[r2SCAN] MoSi2 [I4/mmm], C11b structure, in shear on (011) along [100], other stresses relaxed (remark: past the first instability in r2SCAN): distance between the Mo-Si neighbours that the load stretches most (at 17.5% shear strain) = 2.934 Å, distance between the Mo-Si neighbours that the load stretches most (at 19.2% shear strain) = 3.004 Å, distance between the Mo-Si neighbours that the load stretches most (at 21% shear strain) = 3.089 Å